DFT results

Formula, Symmetry, Case, Method, Result
L12 TaIr3, Pm-3m, under biaxial strain of +0.75% in the (001) plane, vdW-DF-C09, calculated band gap 0.00 eV
V2TaTiC4, P2/c, -, DFT (LDA), density of states within about 0.4 eV of the Fermi level 0.430 states/eV per atom
ZnSnO3 (zinc metastannate), R32, -, PBEsol+D3, energy of formation -1.76 eV per atom
GeSiO4, P63mc, at 20 GPa, revPBE+D3(BJ), volume 16.8 Å³ per atom